Formula & Symmetry & System & Method & Result \\
\hline
cesium lithium barium arsenide (CsLi₃Ba₄As₃) & #187 & - & r²SCAN+rVV10 & surface energy of the most stable facet and termination 0.18 J/m2 \\
BaSc8Sn2Te8 & Cmcm & - & r²SCAN & surface energy of the most stable facet and termination 0.28 J/m2; electron work function for the energetically most favorable surface orientation and termination 4.63 eV \\
strontium yttrium selenide (Sr₂YSe₃) & #139 & - & r²SCAN+rVV10 & surface energy of the most stable facet and termination 0.52 J/m2 \\
KY₄Th₃As₆Te₂ & #166 & - & r²SCAN & surface energy of the most stable facet and termination 0.49 J/m2; electron work function for the energetically most favorable surface orientation and termination 0.79 eV \\
La₇Mg intermetallic & #225 & - & r²SCAN & surface energy of the most stable facet and termination 0.75 J/m2; electron work function for the energetically most favorable surface orientation and termination 3.18 eV \\
tin iridium telluride (SnIr₃Te₅) & #10 & - & r²SCAN & surface energy of the most stable facet and termination 0.60 J/m2; electron work function for the energetically most favorable surface orientation and termination 4.85 eV; plan-view Ir share of the lowest-surface-energy plane 16 % \\
erbium rhodium boride (Er₅Rh₂B₈) & #164 & element: Rh & r²SCAN & surface energy of the most stable facet and termination 1.10 J/m2; electron work function for the energetically most favorable surface orientation and termination 4.50 eV; plan-view Rh share of the lowest-surface-energy plane 88 % \\
Sc8ThN9 & P-3m1 & - & r²SCAN & surface energy of the most stable facet and termination 1.15 J/m2 \\
aluminum silicide (Al₈Si) & #139 & - & r²SCAN & surface energy of the most stable facet and termination 0.89 J/m2; electron work function for the energetically most favorable surface orientation and termination 4.15 eV \\
Ba₄Zr₂₇InPb₄ intermetallic & #123 & - & r²SCAN & surface energy of the most stable facet and termination 0.19 J/m2; electron work function for the energetically most favorable surface orientation and termination 1.95 eV \\
potassium scandium sulfide (K₄Sc₁₄S₂₁) & #12 & - & r²SCAN & surface energy of the most stable facet and termination 0.30 J/m2 \\
TiV₅W₃Ag intermetallic & #129 & - & r²SCAN & surface energy of the most stable facet and termination 1.13 J/m2; electron work function for the energetically most favorable surface orientation and termination 4.24 eV \\
Sc₅Te₄Se₄ & #12 & - & r²SCAN+rVV10 & surface energy of the most stable facet and termination 0.13 J/m2; electron work function for the energetically most favorable surface orientation and termination 6.46 eV \\
strontium scandium hafnium nitride (SrSc₁₈Hf₅N₂₄) & #139 & - & r²SCAN & surface energy of the most stable facet and termination 1.09 J/m2 \\
BaLaY4O8 & Pmn21 & - & PBEsol & surface energy of the most stable facet and termination 0.63 J/m2; electron work function for the energetically most favorable surface orientation and termination 1.95 eV \\
Cs₂Zr₉Ru₁₂Al₅Sb₂ & #115 & - & r²SCAN & surface energy of the most stable facet and termination 0.06 J/m2; electron work function for the energetically most favorable surface orientation and termination 1.86 eV \\